| Formula | Symmetry | System | Functional | Remark | Formation energy [eV] |
|---|---|---|---|---|---|
| CsLaCdTe3 (cesium lanthanum cadmium telluride) | No. 63 | neutral lanthanum-on-cadmium antisite (La_Cd), pure-element reservoirs, 36-atom supercell | r²SCAN | - | -0.6 |
| intermetallic Co3Ni5 | No. 25 | neutral cobalt vacancy (V_Co) (site 3 of 3), 32-atom supercell, Co-rich conditions | r2SCAN+rVV10 | doubtful: it includes the strain energy of another functional's geometry | 1.7 |
| ScGaAlN3 (scandium gallium aluminum nitride) | No. 36 | neutral scandium vacancy (V_Sc), pure-element reservoirs, 24-atom supercell | HSE | doubtful: it includes the strain energy of another functional's geometry | 9.6 |
| MgHfTi2O7 (magnesium hafnium titanium oxide) | No. 5 | neutral oxygen vacancy (V_O) (site 3 of 4), pure-element reservoirs, 33-atom supercell | GGA-PBEsol | - | 6.0 |